Task: estimate the PBEsol result for Cd2SnPbP3Sb [P1].
Answer: ΔE_f 0.05 eV atom⁻¹

Task: estimate the PBEsol result for the (110) face of AgPtZrMg [F-43m] (film thickness 9.3 Å).
Answer: work function 4.05 eV

Task: estimate the HSE06 result for a neutral Zn_i center in Zn4Ba4N [I4/mmm] (36-atom supercell).
Answer: DOS near E_F (about ±0.4 eV) 0.567 states/eV per atom

Q: What does LDA give for a neutral Hf_Fe center in FeV3Hf2 [R-3m] (24-atom supercell, referenced to the pure elements) (remark: doubtful: it includes the strain energy of another functional's geometry)?
A: The E_form is 1.55 eV.

Q: What does MACE-MPA-0 (machine-learned potential) give for Ni6Pd2Fe [C2/m]?
A: The ΔE_f is -0.02 eV atom⁻¹.

Task: estimate the HSE06 result for a neutral V_O center (next to 1 Mg and 2 Si) in a sheet of SnMgSi2O6 (30-atom supercell, referenced to the pure elements) (remark: doubtful: it includes the strain energy of another functional's geometry).
Answer: E_form 6.33 eV

Task: estimate the DD-r2SCANH result for MnHfO4 [P2/c] (remark: not the ground state).
Answer: calculated largest eigenvalue gap in the neighborhood of the Fermi level 2.489 eV, calculated E_LUMO − E_HOMO 2.489 eV and highest spin moment of any atom 2.667 μ_B

Q: What does r2SCAN give for a neutral Mg-on-Ga antisite (5-fold site) in Sr2Mg4InGa3 [P-4m2] (30-atom cell)?
A: The average outward displacement of the defect's nearest neighbors is 0.186 Å and the max. displacement of host atoms is 0.337 Å.

Task: estimate the PBEsol result for sodium tetrathioarsenate [Pmn21].
Answer: photon energy at which the absorption coefficient reaches 10 μm⁻¹ 2.820 eV, reflectivity R(λ = 589 nm) 15.06 %, real refractive index (589 nm) 2.269, extinction coefficient κ (λ = 589 nm) 0.000 and extinction coefficient κ (λ = 193 nm) 1.838

Q: What does SOGGA give for TlHgF6 [P-1] (remark: doubtful: it includes the strain energy of another functional's geometry)?
A: The ΔE_f is -1.38 eV atom⁻¹.

Q: What does mTASK give for Sr3TiFe2O9 [P-3m1]?
A: The DOS near E_F (about ±0.4 eV) is 0.111 states/eV per atom, the spin polarisation in the vicinity of the Fermi level is 46.21 % and the highest spin moment of any atom is 3.681 μ_B.

Task: estimate the r2SCAN result for a neutral V_Al center in Al2SrAs2 [P63/mmc] (40-atom supercell).
Answer: highest spin moment of any atom 0.033 μ_B

Task: estimate the r2SCAN result for a neutral V_Al center in AlZr6O [R-3] (32-atom supercell).
Answer: DOS near E_F (about ±0.4 eV) 0.935 states/eV per atom

Task: estimate the LDA result for AlRu4Ti3 [Pmmm].
Answer: DOS near E_F (about ±0.4 eV) 0.429 states/eV per atom

Task: estimate the r2SCAN+SOC result for the (101) face of B11 AgTi [P4/nmm] (film thickness 10.8 Å) (remark: doubtful: it includes the strain energy of another functional's geometry).
Answer: surface energy 1.83 J/m²

Task: estimate the r2SCAN result for Ta3Cu2AuZn6 [Cmmm].
Answer: transverse wave speed c_T in a polycrystalline solid 2.305 km s⁻¹ and Θ_D (elastic) 313.9 K